Computed values

r²SCAN run on Ta2RhZn (space group P4mm), no spin finished: formation energy = -0.25 eV per atom
r2SCAN+rVV10 run on HgKAs (space group P63/mmc) finished: formation energy = -0.45 eV per atom
r²SCAN run on ScCr2Zn (space group C2) finished: largest atomic moment = 3.24 μB, magnetisation = 0.00 T, size of the spin polarisation at Fermi level = 0.00 %, lead of parallel spins over the best other order = -503 meV per magnetic atom
r2SCAN+U run on Zn3FeO4 (space group P21) finished: formation energy = -1.62 eV per atom
GGA-PBEsol run on (11-24) GaVTi surface (space group P63/mmc) finished: work function = 4.12 eV
r²SCAN run on (11-20) AlScO3 surface (space group R3c) finished: surface energy = 1.73 J/m²
r2SCAN+rVV10 run on AlScCa3Sb4 (space group R3c) finished: formation energy = -0.98 eV per atom
r²SCAN run on CaAgTe2 (space group P21/c) finished: formation energy = -0.89 eV per atom